Computed values

When a Bi-for-Pb substitution (BiPb) in lanthanum lead sulfide La5Pb3S [No. 193] (1-in-12 replacement) is calculated with r2SCAN+SOC (remark: doubtful: it includes the strain energy of another functional's geometry), the substitution energy is -0.52 eV.

We ran HSE06 on a S-for-P substitution (SP) in As1 Ga4 N1 P2 [No. 115] (1-in-8 replacement) (remark: doubtful: it includes the strain energy of another functional's geometry) and found that its substitution energy is 0.36 eV.